DFT results

Formula & Symmetry & Case & Method & Remark & Result \\
\hline
gamma-TiAl & P4/mmm & -3% uniaxial strain along [001], other dimensions held & HISS & - & lowest optical phonon frequency at Γ (imaginary shown as negative) 306.9 cm-1 \\
NbMo & Fd-3m & - & PET-OMAD-S (machine-learned potential) & - & lowest optical phonon frequency at Γ (imaginary shown as negative) 193.4 cm-1 \\
Ti$_{2}$NP & P6$_{3}$/mmc & - & DFT (PBEsol) & - & lowest optical phonon frequency at Γ (imaginary shown as negative) 166.7 cm-1; basal-plane ρ$_{e}$-ph at 300 K 18.37 uOhm cm; phonon contribution to the c-axis resistivity at 300 K 17.64 uOhm cm; electron-phonon coupling parameter 0.139; electron mean free path at 300 K 16.57 nm \\
FeO & P42/mmc & - & HSE06 hybrid DFT & not the ground state; doubtful: it relaxed to a cell whose proportions differ from the given one's by over 8% & lowest optical phonon frequency at Γ (imaginary shown as negative) 162.8 cm-1 \\
ScIn2AlN4 & Pmm2 & - & DFT (PBEsol) & - & lowest optical phonon frequency at Γ (imaginary shown as negative) -145.5 cm-1 \\
ordered Nb$_{0.5}$Ta$_{0.5}$C & P4mm & - & PET-OMAD-S (machine-learned potential) & - & lowest optical phonon frequency at Γ (imaginary shown as negative) 69.01 cm-1 \\
V$_{4}$WRu & Cmmm & -2% biaxial strain parallel to (001) & r2SCAN meta-GGA & - & lowest optical phonon frequency at Γ (imaginary shown as negative) 184.7 cm-1 \\
NbS & P-6m2 & -2% biaxial strain in the (10-10) plane & r2SCAN meta-GGA & - & lowest optical phonon frequency at Γ (imaginary shown as negative) 374.9 cm-1 \\